The reaction OH* + OctSH → C8H17S* + H2O (OctSH = 1-octanethiol) on amorphous HfO₂ with 6.7 OH/nm² (in-plane cell area 2.39 nm²) was studied in HSE06-D3(BJ)//r²SCAN+rVV10 (remark: not checked against measurements; one patch of a glass that a learned potential made), where its final-state energy with products adsorbed, relative to reactants at infinite separation equals -1.46 eV, its reaction energy from the separated reactants to the separated products equals -0.60 eV, its reaction energy from the separated reactants to the separated products, with the surface annealed equals -0.79 eV and its gaseous product desorption energy equals 0.87 eV.